{"compound": "V_Si decorated with H near the a-SiO₂/a-InGaZnO₄ interface", "system": "1.8 angstroms inside the SiO₂ (amorphous) from interface 1", "method": "HISS", "remark": "one site in one model; a metastable level in HSE06; the passivant doesn't stay bonded at the defect; the defect moves or rebonds away from this site; includes a wider rearrangement of the stack; an unsure charge correction; the same calculation in HSE06 missed its lab check", "(-2/-3) charge transition level above the a-InGaZnO₄ VBM [eV]": 1.49}
{"compound": "near-interface O vacancy with added NH, for a-Al₂O₃ on a-InGaZnO₄", "system": "0.7 angstroms inside the InGaZnO₄ (amorphous) from interface 2", "method": "hybrid DFT (HSE06)", "remark": "one site in one model; a metastable level; the passivant doesn't stay bonded at the defect; includes a wider rearrangement of the stack; an unsure charge correction; this method missed its lab check", "(+6/+4) charge transition level above the a-InGaZnO₄ VBM [eV]": 1.40}